| crystal | space group | case | functional | remark | surface energy per unit area [J/m2] |
|---|---|---|---|---|---|
| BaLaAgS3(010) surface | P21/m | 6.4-Å-thick slab | MACE-MPA-0 (machine-learned potential) | - | 0.7 |
| Sn3Ge4C | P3m1 | (11-20) surface, 4.0 Å film | HISS | doubtful: it includes the strain energy of another functional's geometry | 0.7 |
| In5P3As2 | R-3m | (11-20) surface, 5.8 Å film | SevenNet-0 (machine-learned potential) | - | 0.4 |
| Ta3Mo(100) surface | Pmma | 6.9-Å-thick slab | DFT-PBEsol | - | 2.8 |
| LaNiCuSi2(100) surface | I-4m2 | 6.1-Å-thick slab | DFT-HSE06 | doubtful: it includes the strain energy of another functional's geometry | 1.6 |
| Rh4PdAl5 | P4/mmm | (110) surface, 4.2 Å film | rev-vdW-DF2 | doubtful: it includes the strain energy of another functional's geometry | 2.0 |
| K2Li2ThS4 | C2/m | (010) surface, 4.1 Å film | PET-MAD-S 1.6 (machine-learned potential) | - | 0.5 |
| In2Te(0001) surface | P-3m1 | 5.5-Å-thick slab | r2SCAN+SOC | - | 0.3 |